GGA-PBEsol predicts that LuSc3Ga2Al2O12 [R3] (remark: doubtful: it includes the strain energy of another functional's geometry) has an enthalpy of formation of -3.1 eV per atom. Stillinger-Weber (force field) predicts that HgZn7SeS7 [Pm] has a bulk modulus B0 of 82 GPa. PET-MAD-S 1.6 (machine-learned potential) predicts that the ordered Sn0.5Si0.5O2(110) surface [I41/amd, no. 141] (7.0 Å thick) has a surface energy σ of 1.3 J/m². r²SCAN predicts that ordered Al0.5In0.5 [P4/mmm, no. 123] has a mean density of states in a window of roughly ±0.4 eV centred on EF of 0.407 states/eV per atom, a Drude plasma energy ħω_p averaged over directions of 12.16 eV, a Drude ħω_p (ab-plane component) of 11.67 eV, a Drude ħω_p (c-axis component) of 13.09 eV, a direction-averaged ρλ of 5.808 10⁻¹⁶ Ω m² and a ρ0λ within the basal plane of 6.218 10⁻¹⁶ Ω m². PBE+D3(BJ) gives WSTe [Cm, no. 8] a mean spacing of neighbouring layers of 6.735 Å. GGA-PBEsol predicts that spinel cadmium orthostannate has an a-axis lattice constant of 9.201 Å, a mass density of 6.950 g/cm3, a mean NN distance of 2.078 Å and a mean Sn–neighbor distance (4 nearest neighbors) of 1.988 Å. Measurements on it find a = 9.206 Å (cubic spinel). DFT-LDA predicts that the NiTiGe2(100) surface [Pmn21, no. 31] (7.7 Å thick) has an electron work function of 4.6 eV. GGA-PBEsol predicts that Al4Ni [C2/m, no. 12] has an a-axis lattice constant of 8.639 Å, a b-axis length of 3.841 Å and a length of lattice vector c of 6.109 Å. SevenNet-l3i5+D3(BJ) (machine-learned potential) predicts that BiHg3SbS2Cl8 [Cm, no. 8] has a V/N of 27 Å3/atom. GGA-PBEsol predicts that Cd8Te3Se5 [Cm] has an enthalpy of formation of -0.5 eV per atom. PBE+D3(BJ) predicts that PtPdCl4 [Pc, no. 7] has a V/N of 23 Å3/atom. GGA-PBE predicts that the PbPt(10-10) surface [P63/mmc, no. 194] (3.7 Å thick) has an electron work function of 4.1 eV. GGA-PBEsol gives ordered Ta0.2Nb0.8Ru [C2/m, no. 12] a mean density of states in a window of roughly ±0.2 eV centred on EF of 0.705 states/eV per atom. GGA-PBE predicts that SnGe4STe4 [Cm] has an electron effective mass of 0.17 m0. GGA-PBE predicts that the (100) surface of Fe2GaAs [P21] (4.5 Å film) (remark: doubtful) has an electron work function of 4.4 eV. LDA (VWN) predicts that a nanosheet of CdI2-type platinum(IV) selenide (2 monolayers) has a theoretical Eg^dir of 0.734 eV. GGA-PBEsol gives a (11-20) film of AlB2 (about 8 Å thick, with Mn for the outermost Al) a net magnetization of 0.3 μB per atom. r²SCAN predicts that the Ni2Co(0001) surface [P-3m1, no. 164] (6.0 Å thick) has a mean density of states in a window of roughly ±0.2 eV centred on EF of 0.880 states/eV per atom, a spin polarisation in the vicinity of the Fermi level of -67.74 % and a largest local spin magnetic moment μ_spin of 1.907 μ_B. GGA-PBEsol predicts that SnBaS2 [P21/c, no. 14] has a theoretical Eg of 1.6 eV. Experiment gives it a band gap of 2.4 eV (monoclinic). GGA-PBEsol predicts that the MoFeSi2(100) surface [P21, no. 4] (9.3 Å thick) has a surface energy σ of 3.0 J/m². r²SCAN gives Mg2GeSiN4 [P21, no. 4] a mean Ge–neighbor distance (4 nearest neighbors) of 1.858 Å. GGA-PBE gives the (11-20) surface of MgCdZnO3 [P3m1] (4.7 Å film) a mean NN distance of 1.941 Å, a vertical distance between the film's topmost and bottommost nuclei of 3.729 Å and a closest atom–atom distance of 1.811 Å. GGA-PBEsol gives Zn substituting for Al in D019 YAl3 [P63/mmc] (1 in 18) an a-axis lattice constant of 6.204 Å, a length of lattice vector c of 4.588 Å, an average distance from the impurity site to the 12 nearest atoms of 2.981 Å and a ΔV/V (per-atom volumes) of -0.560 %. GGA-PBE predicts that neutral V_Hf (site 2 of 3) in Hf5CN4 [Immm, no. 71] (cell size N_atoms = 30) has a mean density of states in a window of roughly ±0.4 eV centred on EF of 0.227 states/eV per atom. GGA-PBE gives the beta-germanium(IV) nitride(0001) surface [P63/m, no. 176] (6.2 Å thick) an ionisation energy of 6.2 eV. rev-vdW-DF2 gives the NbScC2(11-20) surface [R-3m, no. 166] (8.0 Å thick) (remark: doubtful) a DOS at the Fermi level of 0.389 states/eV per atom. SevenNet-l3i5 (machine-learned potential) gives neutral Co_Ni in Ni3CoSi8 [Pm-3m, no. 221] (24-atom cell, μi = μi(pure element)) a formation energy of -0.6 eV. r²SCAN predicts that the B3 zinc(II) oxide(110) surface (11.3 Å thick) has an ionisation energy of 6.1 eV. Measurements on ZnO (P63mc) find an ionisation energy of 7.82 eV (photoemission threshold). r²SCAN predicts that neutral Ti_Al (next to 8 Al, 2 Ti and 2 W) in Al6WTi [C2/m, no. 12] (24-atom cell, μi = μi(pure element)) has a formation energy of 0.0 eV. r²SCAN predicts that TiFeBiPbO6 [Imm2, no. 44] has a theoretical Eg of 1.5 eV. GGA-PBE gives the (010) surface of BaAu2PbO4 [C2/m] (5.7 Å film) a mean NN distance of 2.078 Å, a vertical distance between the film's topmost and bottommost nuclei of 3.850 Å and a closest atom–atom distance of 1.938 Å. PET-OMat-S (machine-learned potential) predicts that Ga substituting for Cd (site 6 of 6) in Cd3SSeTe [P3m1] (1 in 18) has an energy of substitution of 0.7 eV.